Simulation summary

| Formula | Space group | Functional | Remark | Mixing energy relative to MoB$_2$ and WB$_2$ in the P6/mmm structure [meV/atom] |
|---|---|---|---|---|
| Mo2WB6 | R-3m | r2SCAN+D3(BJ)-ATM+SOC | doubtful: the cell and its end members may not have kept one structure | -17.17 |